Crystal & Symmetry & System & Method & Remark & Result \\
\hline
In$_{2}$Ga$_{2}$AlP$_{5}$ (indium gallium aluminum phosphide) & C2, #5 & C2 ordered phase & DFT (PBEsol) & doubtful: it relaxed to a cell whose proportions differ from the given one's by over 8% & hole mass (harmonic mean over directions) 0.213 m_e; energy relative to the Imm2 order -0.586 meV/atom \\
SnGe$_{2}$N$_{4}$ & Imma, #74 & - & DFT (PBEsol) & - & hole mass (harmonic mean over directions) 0.677 m_e; shear modulus (Hill average) 138.3 GPa; Young's modulus (Hill average) 338.9 GPa; Poisson's ratio (Hill average) 0.226; Vickers hardness (empirical estimate) 20.88 GPa \\
lithium niobate-type magnesium titanate & - & - & SCAN & - & hole mass (harmonic mean over directions) 1.889 m_e \\
Cs$_{2}$TaNbO$_{6}$ (cesium tantalum niobium oxide) & P4/mmm, #123 & - & RPBE & doubtful & hole mass (harmonic mean over directions) 2.181 m_e \\
Pb$_{5}$STe$_{4}$ & I4/mmm, #139 & biaxially strained by +1% in the (001) plane & AM05 & - & hole mass (harmonic mean over directions) 0.128 m_e; energy relative to the unstrained cell 2.499 meV/atom; mean in-plane stress, positive in tension 1.166 GPa \\
tin monoxide & Pmn2$_{1}$, #31 & ε_[001] = +2%, uniaxial & revPBE+D3(BJ) & doubtful: it relaxed to a cell whose proportions differ from the given one's by over 8% & hole mass (harmonic mean over directions) 1.096 m_e; energy relative to the unstrained cell 0.718 meV/atom; uniaxial stress, positive in tension 0.650 GPa \\
CdSnSi2O7 & C2 & -1.5% biaxial strain in the (001) plane & DFT (PBE) & - & hole mass (harmonic mean over directions) 1.892 m_e; energy relative to the unstrained cell 3.671 meV/atom; mean in-plane stress, positive in tension -3.023 GPa \\
Cu$_{2}$GaAlSe$_{4}$ (copper gallium aluminum selenide) & I$\bar{4}$, #82 & - & DFT (PBE) & - & hole mass (harmonic mean over directions) 0.215 m_e \\
Y$_{3}$In$_{5}$N$_{8}$ (yttrium indium nitride) & Cmm2, #35 & biaxially strained by +1.2% in the (001) plane & DFT-LDA & doubtful & hole mass (harmonic mean over directions) 0.509 m_e \\
GeSiO$_{4}$ & Fmmm, #69 & at a pressure of 16 GPa & DFT (PBE) & doubtful & hole mass (harmonic mean over directions) 1.761 m_e \\
LaScS$_{3}$ (lanthanum scandium sulfide) & P3m1, #156 & - & r2SCAN meta-GGA & doubtful & hole mass (harmonic mean over directions) 0.550 m_e \\
copper(II) fluoride & - & atomically thin sheet, +2.4% equibiaxial in-plane strain & DFT (PBE) & - & hole mass (harmonic mean over directions) 1.699 m_e; largest spin moment on one atom 0.707 μB; energy relative to the unstrained cell 2.873 meV/atom; mean in-plane stress, positive in tension 0.886 N/m \\